r²SCAN predicts that Zn$_{3}$Cu$_{3}$Ni$_{2}$ (space group P$\bar{6}$2m, #189) has a DOS at E$_{F}$ of 0.33 per eV per atom.

r²SCAN gives AgLaCaSi$_{3}$ (space group Fmmm, #69) a DOS at E$_{F}$ of 0.48 per eV per atom.

r2SCAN+rVV10 predicts that C10H10N12NiO2 (space group P21/c) has a saturation magnetization of 0.070 T.

r²SCAN predicts that U$_{2}$CoS$_{5}$ (space group C2/c, #15) has a cell volume per atom of 20 Å³ per atom.

r²SCAN gives Pb$_{4}$Tl$_{3}$ (space group I4/mmm, #139) an unscreened free-electron (Drude) plasma energy of 6.77 eV, an unscreened plasma energy (minimum over polarisation directions) of 6.04 eV, a lowest plasmon excitation energy of 11.09 eV, a −Re(ε)/Im(ε) at a wavelength of 633 nm of 0.54, a solar absorptance of an opaque sample of 24 % and a light transmittance τ$_{v}$ of a 10 nm layer of 15 %.

r²SCAN gives GaCo$_{9}$V$_{2}$ (space group P4/mmm, #123) a V 3d projected DOS at the Fermi level (states/eV per V atom) of 0.30, a Co 3d projected DOS at the Fermi level (states/eV per Co atom) of 0.82, a Ga 4s projected DOS at the Fermi level (states/eV per Ga atom) of 0.021 and a Ga 4p projected DOS at the Fermi level (states/eV per Ga atom) of 0.21.

r²SCAN predicts that SnCdFr$_{2}$ (space group Cmcm, #63) has a distance between the nearest cadmium and tin atoms of 2.77 angstrom and a distance between the nearest francium and cadmium atoms of 4.13 angstrom.

r2SCAN+rVV10 gives stannite CdAg$_{2}$GeSe$_{4}$ (space group I$\bar{4}$2m, #121) an electron density-of-states effective mass of 0.064 mₑ, an effective density of states in the conduction band at 300 K of 4.1e+17 cm⁻³, a splitting between the lowest and second-lowest conduction bands of 2.13 eV, a hole effective mass m$_{p}$* of 0.71 mₑ, a valence band DOS mass of 1.4 mₑ and an effective density of states for holes at T = 300 K of 4.2e+19 cm⁻³.

r²SCAN gives MoZn2Al (space group P4/mmm) an average Bader volume per Mo atom of 19.8 Å3, an average Bader volume per Zn atom of 14.1 Å3 and an average Bader volume per Al atom of 9.1 Å3.

r2SCAN+rVV10 gives Ba$_{2}$TeSe$_{3}$ (space group Immm, #71) a cell volume per atom of 33 Å³ per atom.

r2SCAN+U gives MnLiAs$_{2}$O$_{7}$ (space group P1, #1) an electron effective mass at 2° from [110] of 0.51 mₑ and an electron effective mass at 7° from [1$\bar{1}$0] of 6.4 mₑ.

r²SCAN gives InEu (space group P4/mmm, #123) a fractional change in magnetic moment per fractional change in volume of 0.02 and a bulk modulus under hydrostatic loading of 37.0 GPa.